DFT results

Q: What does LAK on r2SCAN geometries give for GaN (space group P63mc) doped with 2.7×10²¹ cm⁻³ Sn (6.25% of the N sublattice) (neutral dopants arranged periodically, fixed undoped r2SCAN cell, without spin-orbit interaction) (remark: not checked against measurements)?
A: The Sn character at the bottom of the conduction band is 0.8 % and the Ec(minority spin) − Ec(majority spin) is 0.021 eV.